BaRh6B4 [P6/mmm] | r2SCAN | shear modulus 90 GPa | Young's modulus 233 GPa
Sr8P5F [P1, #1] | r2SCAN+rVV10 | shear modulus 21 GPa | Young's modulus 53 GPa
LuMoO4 [P2/c] | r2SCAN+rVV10 | shear modulus 76 GPa | Young's modulus 200 GPa
Zn3BeO4 [I-42m, #121] | r2SCAN+rVV10 | shear modulus 60 GPa | Young's modulus 161 GPa
NbW15Rh48 [Fmm2, #42] | r2SCAN | shear modulus 147 GPa | Young's modulus 381 GPa
KSnBr3 [Pnma] | r2SCAN+rVV10 | shear modulus 9 GPa | Young's modulus 24 GPa
PdAu7 [Fm-3m] | r2SCAN | shear modulus 25 GPa | Young's modulus 72 GPa
Pd2SnAs [P21/c] | r2SCAN | shear modulus 26 GPa | Young's modulus 73 GPa
BaGeSi3O9 [P-6c2] | r2SCAN+rVV10 | shear modulus 70 GPa | Young's modulus 181 GPa
LiCr(CO3)2 [R-3, #148] | r2SCAN+U | shear modulus 55 GPa | Young's modulus 135 GPa
Sm3Ni6Ga2 [Im-3m, #229] | r2SCAN | shear modulus 50 GPa | Young's modulus 128 GPa
CeMn2Ge4O12 [P4/nbm] | r2SCAN+U | shear modulus 52 GPa | Young's modulus 138 GPa